First-principles data

ZnPO3F in P-1 | r2SCAN shifted to the HSE06 gap | absorption threshold for vertical transitions at α = 1 μm⁻¹: 6.82 eV | theoretical onset–gap separation (E_onset − E_gap): 0.65 eV | absorption threshold for vertical transitions at α = 10 μm⁻¹: 7.95 eV | direct-transition absorption coefficient α(589 nm): 0.00 per μm | limiting efficiency of a 0.5-micrometre-thick solar cell based on the direct absorption spectrum: 0.0 %
Bi(SO3)F in P21/m | r2SCAN shifted to the HSE06 gap+SOC | absorption threshold for vertical transitions at α = 1 μm⁻¹: 3.62 eV | theoretical onset–gap separation (E_onset − E_gap): 0.05 eV | absorption threshold for vertical transitions at α = 10 μm⁻¹: 4.72 eV | direct-transition absorption coefficient α(589 nm): 0.00 per μm | limiting efficiency of a 0.5-micrometre-thick solar cell based on the direct absorption spectrum: 0.8 %
Rb2V4O9 in P42/m | r2SCAN+U shifted to the HSE06 gap | absorption threshold for vertical transitions at α = 1 μm⁻¹: 3.80 eV | theoretical onset–gap separation (E_onset − E_gap): 0.00 eV | absorption threshold for vertical transitions at α = 10 μm⁻¹: 4.33 eV | direct-transition absorption coefficient α(589 nm): 0.00 per μm | limiting efficiency of a 0.5-micrometre-thick solar cell based on the direct absorption spectrum: 0.2 %
Tl6CdF8 in R-3 | r2SCAN shifted to the HSE06 gap | absorption threshold for vertical transitions at α = 1 μm⁻¹: 4.11 eV | theoretical onset–gap separation (E_onset − E_gap): 0.01 eV | absorption threshold for vertical transitions at α = 10 μm⁻¹: 4.18 eV | direct-transition absorption coefficient α(589 nm): 0.00 per μm | limiting efficiency of a 0.5-micrometre-thick solar cell based on the direct absorption spectrum: 0.0 %
C8H7ClO3 in P21 | r2SCAN+rVV10 shifted to the HSE06 gap | absorption threshold for vertical transitions at α = 1 μm⁻¹: 4.96 eV | theoretical onset–gap separation (E_onset − E_gap): 0.00 eV | absorption threshold for vertical transitions at α = 10 μm⁻¹: 5.28 eV | direct-transition absorption coefficient α(589 nm): 0.00 per μm | limiting efficiency of a 0.5-micrometre-thick solar cell based on the direct absorption spectrum: 0.0 %
Rb2IClF6 in P1 | r2SCAN shifted to the HSE06 gap+SOC | absorption threshold for vertical transitions at α = 1 μm⁻¹: 4.36 eV | theoretical onset–gap separation (E_onset − E_gap): 0.03 eV | absorption threshold for vertical transitions at α = 10 μm⁻¹: 4.42 eV | direct-transition absorption coefficient α(589 nm): 0.00 per μm | limiting efficiency of a 0.5-micrometre-thick solar cell based on the direct absorption spectrum: 0.0 %
C7NBrF4 in Pna21 | r2SCAN+rVV10 shifted to the HSE06 gap | absorption threshold for vertical transitions at α = 1 μm⁻¹: 4.24 eV | theoretical onset–gap separation (E_onset − E_gap): 0.02 eV | absorption threshold for vertical transitions at α = 10 μm⁻¹: 4.32 eV | direct-transition absorption coefficient α(589 nm): 0.00 per μm | limiting efficiency of a 0.5-micrometre-thick solar cell based on the direct absorption spectrum: 0.0 %
KAgSeCl6 in P312 | r2SCAN+rVV10 shifted to the HSE06 gap | absorption threshold for vertical transitions at α = 1 μm⁻¹: 3.20 eV | theoretical onset–gap separation (E_onset − E_gap): 0.02 eV | absorption threshold for vertical transitions at α = 10 μm⁻¹: 3.40 eV | direct-transition absorption coefficient α(589 nm): 0.00 per μm | limiting efficiency of a 0.5-micrometre-thick solar cell based on the direct absorption spectrum: 2.7 %
Ta2NbO7F in Cmmm | r2SCAN shifted to the HSE06 gap | absorption threshold for vertical transitions at α = 1 μm⁻¹: 4.03 eV | theoretical onset–gap separation (E_onset − E_gap): 0.82 eV | absorption threshold for vertical transitions at α = 10 μm⁻¹: 4.28 eV | direct-transition absorption coefficient α(589 nm): 0.00 per μm | limiting efficiency of a 0.5-micrometre-thick solar cell based on the direct absorption spectrum: 0.0 %
NaSr3Br7 in Cmcm | r2SCAN+rVV10 shifted to the HSE06 gap | absorption threshold for vertical transitions at α = 1 μm⁻¹: 5.24 eV | theoretical onset–gap separation (E_onset − E_gap): 0.26 eV | absorption threshold for vertical transitions at α = 10 μm⁻¹: 6.46 eV | direct-transition absorption coefficient α(589 nm): 0.00 per μm | limiting efficiency of a 0.5-micrometre-thick solar cell based on the direct absorption spectrum: 0.0 %
LiCdGaF6 in P-31c | r2SCAN shifted to the HSE06 gap | absorption threshold for vertical transitions at α = 1 μm⁻¹: 7.38 eV | theoretical onset–gap separation (E_onset − E_gap): 0.52 eV | absorption threshold for vertical transitions at α = 10 μm⁻¹: 8.00 eV | direct-transition absorption coefficient α(589 nm): 0.00 per μm | limiting efficiency of a 0.5-micrometre-thick solar cell based on the direct absorption spectrum: 0.0 %
C26H32N2O13 in C2 | r2SCAN+rVV10 shifted to the HSE06 gap | absorption threshold for vertical transitions at α = 1 μm⁻¹: 4.57 eV | theoretical onset–gap separation (E_onset − E_gap): 0.00 eV | absorption threshold for vertical transitions at α = 10 μm⁻¹: 4.64 eV | direct-transition absorption coefficient α(589 nm): 0.00 per μm | limiting efficiency of a 0.5-micrometre-thick solar cell based on the direct absorption spectrum: 0.0 %
InTa(PO4)2 in C2/m | r2SCAN shifted to the HSE06 gap | absorption threshold for vertical transitions at α = 1 μm⁻¹: 3.89 eV | theoretical onset–gap separation (E_onset − E_gap): 0.29 eV | absorption threshold for vertical transitions at α = 10 μm⁻¹: 5.16 eV | direct-transition absorption coefficient α(589 nm): 0.00 per μm | limiting efficiency of a 0.5-micrometre-thick solar cell based on the direct absorption spectrum: 0.3 %
CuSO4 (copper sulfate) in Pban | r2SCAN+rVV10 shifted to the HSE06 gap | absorption threshold for vertical transitions at α = 1 μm⁻¹: 3.46 eV | theoretical onset–gap separation (E_onset − E_gap): 0.12 eV | absorption threshold for vertical transitions at α = 10 μm⁻¹: 3.55 eV | direct-transition absorption coefficient α(589 nm): 0.00 per μm | limiting efficiency of a 0.5-micrometre-thick solar cell based on the direct absorption spectrum: 1.4 %
NpO3 (neptunium trioxide) in I4/mcm | r2SCAN shifted to the HSE06 gap | absorption threshold for vertical transitions at α = 1 μm⁻¹: 4.34 eV | theoretical onset–gap separation (E_onset − E_gap): 0.98 eV | absorption threshold for vertical transitions at α = 10 μm⁻¹: 4.42 eV | direct-transition absorption coefficient α(589 nm): 0.00 per μm | limiting efficiency of a 0.5-micrometre-thick solar cell based on the direct absorption spectrum: 0.0 %
C16H16FN3O4 in P-1 | r2SCAN+rVV10 shifted to the HSE06 gap | absorption threshold for vertical transitions at α = 1 μm⁻¹: 3.77 eV | theoretical onset–gap separation (E_onset − E_gap): 0.11 eV | absorption threshold for vertical transitions at α = 10 μm⁻¹: 3.86 eV | direct-transition absorption coefficient α(589 nm): 0.00 per μm | limiting efficiency of a 0.5-micrometre-thick solar cell based on the direct absorption spectrum: 0.3 %